DFT results

r²SCANh predicts that rhombohedral perovskite CsGeBr3 (lattice parameters and atomic positions from r2SCAN+rVV10) has a calculated band gap of 1.6 eV.
LAK predicts that magnetite (Fe3O4) (space group Fd-3m) has a calculated band gap of 0.0 eV.
revPBE+D3 gives cesium copper sulfide (CsCuS6) (space group P-1, no. 2) a calculated band gap of 0.8 eV. Measurements on it find a band gap of 2.2 eV.
r²SCAN0 predicts that spinel CdEr2S4 (remark: 4f levels left out) has a calculated band gap of 3.1 eV. Experimentally, CdEr2S4 (Fd-3m) has an optical gap of 1.8 eV (spinel, approximate, optical absorption).